ferroelectric orthorhombic HfO2, zirconium-vacancy pair (Zr_Hf–V_O), charge -1, spin 1/2, on the O site with 4 Hf at a mean 2.18 Å, about C1 symmetry, nucleus: Hf with 6 O at 2.05 to 2.22 Å, 3.22 Å from the atom with the most spin / hybrid DFT (HSE06) (remark: hardly checked against measurements for such a metal; the electron may be partly the host's own; the orbital term is left out, and may be large; the isotropic part lacks core polarization) / principal ¹⁷⁷Hf hyperfine value (smallest in size) -0.25 MHz / principal ¹⁷⁷Hf hyperfine value (middle in size) -6.02 MHz / principal ¹⁷⁷Hf hyperfine value (largest in size) 10.1 MHz